Computed values

- Ge(111), with one H on each top Ge atom, etch step (*Ge)SiHF2 + HF(g) → *GeH + SiHF3(g) (HF breaking the last Si-Ge back bond), 1.25 nm² cell: transition-state theory on rev-vdW-DF2//r²SCAN+rVV10 (remark: r2SCAN+rVV10 missed its lab check on barriers) log10 of the rate of crossing the barrier in s⁻¹ (from the gas at 1 Torr, per free site, 25 °C) -13.7, log10 of the rate of crossing the barrier in s⁻¹ (from the gas at 1 Torr, per free site, 250 °C) -6.7, log10 of the rate of crossing the barrier in s⁻¹ (from the gas at 1 Torr, per free site, 600 °C) -2.9, log10 of the rate constant of crossing the barrier in s⁻¹ (from the adsorbed state, 25 °C) -7.4, log10 of the rate constant of crossing the barrier in s⁻¹ (from the adsorbed state, 250 °C) 0.8
- α-cristobalite SiO2(101) with 4.9 single silanols per nm², etch step (*O)3Si(CH3) + H(g) → (*O)3Si(CH2•) + H2(g) (H• taking H), 1.63 nm² cell: transition-state theory on RPBE//r²SCAN+rVV10 (remark: r2SCAN+rVV10 missed its lab check on barriers; semilocal DFT tends to lower or remove radicals' barriers) log10 of the rate of crossing the barrier in s⁻¹ (from the gas at 1 Torr, per free site, 25 °C) 1.2, log10 of the rate of crossing the barrier in s⁻¹ (from the gas at 1 Torr, per free site, 250 °C) 2.9, log10 of the rate of crossing the barrier in s⁻¹ (from the gas at 1 Torr, per free site, 600 °C) 4.0
- (2×1)-reconstructed Si(100) surface with each dimer atom capped by a single Cl, etch step Cl2(g) → Cl (on the site's neighbour Si) + Cl (on the site's own Si), with the surface's Si-Si (the named bond) parted (the first reaction of Cl2 near the Si-Si dimer bond of (*O)(*Si)(*SiCl)SiCl; O inserted in one of its back bonds), 1.18 nm² cell: transition-state theory on RPBE//r²SCAN+rVV10 (remark: r2SCAN+rVV10 missed its lab check on barriers; another bond may react more easily) log10 of the rate of crossing the barrier in s⁻¹ (from the gas at 1 Torr, per free site, 25 °C) -18.1, log10 of the rate of crossing the barrier in s⁻¹ (from the gas at 1 Torr, per free site, 250 °C) -9.3, log10 of the rate of crossing the barrier in s⁻¹ (from the gas at 1 Torr, per free site, 600 °C) -4.4
- Si₀.₅Ge₀.₅(100)-(2×1) with one H per dimer atom, etch step (*Ge)2(*GeH)SiH + HF(g) → (*Ge)2SiHF + *GeH2 (HF breaking the Si-Ge dimer bond), at a site where one Si atom starts bonded to H at 1.49, Ge at 2.38, Ge at 2.39, Ge at 2.44 Å, 1.22 nm² cell: transition-state theory on ωB97M-V//r²SCAN+rVV10 (remark: r2SCAN+rVV10 missed its lab check on barriers; one random arrangement of the alloy) log10 of the rate of crossing the barrier in s⁻¹ (from the gas at 1 Torr, per free site, 25 °C) -19.8, log10 of the rate of crossing the barrier in s⁻¹ (from the gas at 1 Torr, per free site, 250 °C) -9.9, log10 of the rate of crossing the barrier in s⁻¹ (from the gas at 1 Torr, per free site, 600 °C) -4.5, log10 of the rate constant of crossing the barrier in s⁻¹ (from the adsorbed state, 25 °C) -13.9, log10 of the rate constant of crossing the barrier in s⁻¹ (from the adsorbed state, 250 °C) -2.8
- β-Si3N4(0001) with 6.0 NH2 and 6.0 NH per nm², etch step (*N)2(*NH)Si(NH2) + COF2(g) → (*N)2(*NH)SiF + NH2(COF)(g) (COF2 replacing NH2), 1.50 nm² cell: transition-state theory on ωB97M-V//r²SCAN+rVV10 with a CCSD(T) cluster correction (remark: r2SCAN+rVV10 missed its lab check on barriers; a barrierless path may exist) log10 of the rate of crossing the barrier in s⁻¹ (from the gas at 1 Torr, per free site, 25 °C) -5.2, log10 of the rate of crossing the barrier in s⁻¹ (from the gas at 1 Torr, per free site, 250 °C) -2.9, log10 of the rate of crossing the barrier in s⁻¹ (from the gas at 1 Torr, per free site, 600 °C) -1.6, log10 of the rate constant of crossing the barrier in s⁻¹ (from the adsorbed state, 25 °C) 0.5, log10 of the rate constant of crossing the barrier in s⁻¹ (from the adsorbed state, 250 °C) 5.6, log10 of the rate constant of crossing the barrier in s⁻¹ (from the adsorbed state, 600 °C) 8.3